Computed values

bare Ir(111), ordered monolayer of the phosphonic acid C11H25O4P (R-PO(OH)2 → RPO3H* + ½ H2, R = 11-hydroxyundecyl), 4.49 molecules per nm², 2 per cell by r²SCAN+rVV10 on rev-vdW-DF2 geometries (remark: this kind of calculation missed its lab check; such changes were mostly too negative) → change in work function after coating (Δφ) -3.04 eV
Nb1 Si2 [P6₂22, No. 180], Zr_{Nb}, rich limits from the elemental reference phases or the onset of spontaneous vacancy formation, neglecting secondary compound phases by PBEsol on r²SCAN geometries (remark: not checked against measurements) → Zr impurity formation energy in the Nb-rich limit, referenced to bulk Zr 0.09 eV, Zr impurity formation energy in the Si-rich limit, referenced to bulk Zr -1.88 eV
amorphous indium tin zinc oxide (In:Sn:Zn = 4:1:1 in atomic ratio) with interstitial hydrogen, averaged over all O with 2 In and 1 Sn nearest neighbours by r2SCAN meta-GGA (remark: a learned potential made the glass; not checked against measurements) → E − ⟨E⟩ over O sites at q = +1 -0.19 eV
β-Ga2O3 [C2/m], Mg on Ga's site next to Sn on Ga's site, in its lowest form at each charge by HSE06 hybrid DFT (remark: the supercell may bias an open shell's anisotropy; not checked against measurements) → strain derivative of the defect formation energy, dE_f/dε, for biaxial tension in the (001) plane, q = +1, EF at the VBM -155 meV/%, dE_f/dε (uniaxial stress ∥ [100], tensile ε > 0, q = +1, EF = E_VBM) -32 meV/%